Computed values

1. ordered Hf0.5Zr0.5O2 in Cmmm, orthorhombic, calcium on the zirconium site: r²SCAN nearest-neighbour Ca–O distance, charge state -1 2.23 Å, off-center displacement of Ca (charge state -1) 0.08 Å